Calculated properties

We ran HSE06 (our DFT code, free layers: 2, layers: 4) on O adsorbed on monolayer Pd on Ru(0001) under +3% strain and found that its E_ads(O) at 1/4 ML is -0.61 eV and its work function change at 1/4 ML is 1.21 eV.
When oxygen adsorbed on Pd(111) is calculated with the mean of r2SCAN and BEEF-vdW, the E_ads(O) at 1/4 ML is -1.40 eV, the incremental adsorption energy of O from 1/4 to 1/2 ML coverage is -0.63 eV, the incremental adsorption energy of O from 1/2 to 1 ML coverage is 0.65 eV, the work function change at 1/4 ML is 0.55 eV, the perpendicular O vibrational frequency at 1/4 ML is 450 cm⁻¹ and the energy change on swapping the surface and subsurface layers under oxygen is 0.00 eV per atom.
We ran DFT-r2SCAN on boron replacing silicon at site 3 (surrounded by 3 Ti and 3 Si) in atomic plane 1 of sample 23 of an amorphous Ti₀.₅₀Si₀.₅₀ contact on silicon and found that its extra volume due to the impurity atom is -7.33 Å³, its energy left over after taking out the dopant atom is 0.00053 eV and its absolute residual volume change after dopant removal is 0.083 Å³.
When K migration along Si²⁺-O-Si⁴⁺ at the Si(001)/SiO₂ interface (model A, across site 15, Si-O-Si angle 142°) is calculated with r2SCAN (VASP, on a learned potential's structure, mesh: 2), the defect formation energy relative to the atom in c-Si is -6.19 eV.
When the C-on-Si substitution with 4 Ti and 4 Si neighbours in the film of the a-Ti₀.₃₃Si₀.₆₇-on-Si contact (site 12, sample 1) is calculated with HSE06+SOC, the dopant segregation energy referenced to the bulk is -0.26 eV and the change in n-type Schottky barrier height is 0.078 eV.
When a Σ11(332) grain boundary in W with P at interstitial site 2 and N at interstitial site 3 is calculated with DFT-r2SCAN, the grain boundary excess volume is 0.917 Å and the specific GB resistivity γ is 2.035 fΩ m².
We ran r2SCAN (VASP, on a learned potential's structure) on the Sb diffusion step along O-Si⁴⁺-O (site 105, θ(Si-O-Si) = 144°, 167°) in an amorphous SiO₂ network with a VO defect and found that its defect formation energy relative to the atom in c-Si is 3.27 eV.
We ran CCSD(T) (PySCF, basis: def2-TZVPD, threshold: 0.0001) on the reaction of HF with the (HO)₂Si unit of an H-terminated Si₂O₂ ring and found that its E(products) − E(reactants) is -1.665 eV.
When O* on the Tc monolayer of Tc/Ru/Ir(111) is calculated with the mean of r2SCAN and BEEF-vdW, the E_ads(O) at 1/4 ML is -3.82 eV, the incremental adsorption energy of O from 1/4 to 1/2 ML coverage is -3.48 eV, the incremental adsorption energy of O from 1/2 to 1 ML coverage is -3.01 eV, the work function change at 1/4 ML is 0.13 eV, the perpendicular O vibrational frequency at 1/4 ML is 510 cm⁻¹ and the energy change on swapping the surface and subsurface layers under oxygen is 0.14 eV per atom.
We ran r2SCAN (VASP, relaxed, cutoff ev: 600, force limit: 0.03, mesh: 4) on O hopping along Si⁰-Si²⁺-O at a Si(001)/SiO2 interface, model A (entry 12: Si-Si 2.33 Å, Si-O-Si 138°) and found that its defect formation energy relative to the atom in c-Si is -0.48 eV.
When Se for Si in plane 3 (site 1, with 4 Si as neighbours) at a contact of amorphous Ti0.50Si0.50 on Si, wide sample 7 is calculated with DFT-r2SCAN (remark: the film changed), the extra volume due to the impurity atom is -2.98 Å³, the energy left over after taking out the dopant atom is -0.22 eV and the absolute residual volume change after dopant removal is 19 Å³.
We ran r2SCAN (VASP, relaxed) on a-Mo₀.₃₃Si₀.₆₇/Si interface model 2 with Sn_Si in plane 4 (site 1, 4 Si in the first shell) and found that its dopant segregation energy referenced to the bulk is -0.06 eV, its change in n-type Schottky barrier height is -0.137 eV and its extra volume due to the impurity atom is 9.37 Å³.
When boron diffusion along the Si²⁺-O-Si³⁺ bridge (site 19, bond angle 148°) in model B of the SiO₂/Si(001) interface at a strain of +7.5% is calculated with HSE06 (VASP, on a learned potential's structure, mesh: 2), the energy after the jump minus energy before is 0.130 eV.
We ran DFT-r2SCAN on In for Si in the film (site 1, with 4 Ti and 3 Si as neighbours) at a contact of amorphous Ti0.50Si0.50 on Si, sample 3 and found that its extra volume due to the impurity atom is 7.24 Å³, its energy left over after taking out the dopant atom is -0.00027 eV and its absolute residual volume change after dopant removal is 0.0074 Å³.
We ran DFT-HSE06 on Ge hopping along O-Si⁴⁺-O at a Si(110)/SiO2 interface, model D (around 20: Si-O-Si 140° and 144°) and found that its defect formation energy relative to the atom in c-Si is 4.63 eV.
When O adsorbed on monolayer Cu on Ir(111) under -2% strain is calculated with r2SCAN (VASP, four layers), the E_ads(O) at 1/4 ML is -2.08 eV.
When the As-on-Si substitution with 2 Ti and 4 Si neighbours in the film of the a-Ti₀.₅₀Si₀.₅₀-on-Si contact (site 2, sample 8) is calculated with DFT-r2SCAN, the extra volume due to the impurity atom is 7.65 Å³, the energy left over after taking out the dopant atom is 0.0099 eV and the absolute residual volume change after dopant removal is 3.0 Å³.
We ran CCSD(T) at the basis limit on the formation of H₃Si–AlH–GeH₃ from AlH and H₃Si–GeH₃ by insertion and found that its insertion TS energy relative to isolated reactants is 49.59 kJ mol⁻¹ and its ΔE_rxn is -125.62 kJ mol⁻¹.
When O/Ir(111) at +6.5% strain is calculated with HSE06 (our DFT code, free layers: 2, layers: 4), the E_ads(O) at 1/4 ML is -2.57 eV and the work function change at 1/4 ML is 0.27 eV.
We ran CCSD(T) at the basis limit on the expulsion of CF₃COF from F₃Si–OCF₂CF₃ and found that its reaction barrier is 1.450 eV and its E(products) − E(reactants) is -0.185 eV.
When P for Ge in the film (site 3, with 5 Ti and 2 Ge as neighbours) at a contact of amorphous Ti0.50(Si,Ge)0.50 on Si0.5Ge0.5, sample 3 is calculated with HSE06 (our DFT code, unrelaxed, k points: 2), the dopant segregation energy referenced to the bulk is -1.57 eV and the change in n-type Schottky barrier height is 0.012 eV.
We ran r2SCAN (our DFT code, on a learned potential's structure, mesh ang: 32) on a Σ27(552) grain boundary in Mo, second form, with its roomy atom taken out and found that its grain boundary segregation energy per defect is -0.582 eV and its specific grain-boundary energy is 3.503 J/m².
When a Ru (20-21) grain boundary with O at interstitial site 1 and C at interstitial site 2 is calculated with LDA (CP2K, on a learned potential's structure), the specific GB resistivity γ is 0.786 fΩ m².
We ran HSE06+SOC on a-Co₀.₅₀Si₀.₅₀/Si interface model 1 with As_Si in plane 4 (site 1, 4 Si in the first shell) and found that its dopant segregation energy referenced to the bulk is -0.84 eV and its change in n-type Schottky barrier height is -0.650 eV.
We ran DFT-r2SCAN on a Σ13(510) GB in molybdenum with a substitutional sulfur solute at the expanded site and found that its grain boundary segregation energy per defect is -1.01 eV, its specific grain-boundary energy is 1.31 J/m² and its grain boundary excess volume is 1.09 Å.
We ran HSE06 (CP2K, on a learned potential's structure) on the Si⁰–Si²⁺–O migration pathway for carbon at the interface of (001)-oriented silicon with SiO₂ (model B, entry 38: Si–Si = 2.33 Å, Si–O–Si = 147°) and found that its activation energy for migration is 2.68 eV.
When the W Σ9(114) grain boundary with O at interstitial site 1 (2× supercell) is calculated with DFT-r2SCAN, the grain boundary segregation energy per defect is -2.72 eV, the specific grain-boundary energy is 1.59 J/m², the grain boundary excess volume is 0.385 Å and the specific GB resistivity γ is 1.457 fΩ m².
We ran HSE06+SOC on an atom of antimony inserted among 5 Hf and 5 Si neighbours in a void of the amorphous Hf₀.₅₀Si₀.₅₀ contact film on Si (sample no. 2, site no. 1) and found that its dopant segregation energy referenced to the bulk is 0.05 eV and its change in n-type Schottky barrier height is -0.05 eV.
We ran MP2 (PySCF) on the formation of H₃C–GeH₂–SiH₃ from GeH₂ and H₃C–SiH₃ by insertion and found that its insertion TS energy relative to isolated reactants is 66.17 kJ mol⁻¹.
When an atom of phosphorus inserted among 4 Ti and 4 Si neighbours in a void of the amorphous Ti₀.₅₀Si₀.₅₀ contact film on Si (sample no. 17, site no. 3) is calculated with HSE06+SOC, the dopant segregation energy referenced to the bulk is -0.84 eV and the change in n-type Schottky barrier height is 0.023 eV.
We ran r2SCAN (VASP, on a learned potential's structure, coarse mesh) on a Σ3(112) CSL boundary in Mo hosting oxygen in interstitial void no. 2 and found that its grain boundary segregation energy per defect is -1.75 eV and its specific grain-boundary energy is -1.55 J/m².
We ran BEEF-vdW (VASP) on O/Pt(1 ML)/Ru(0001) (30 L O₂ dosed at 400 K) and found that its adsorption energy E_ads of the final O adatoms is -0.30 eV and its average oxygen chemisorption energy is -0.25 eV.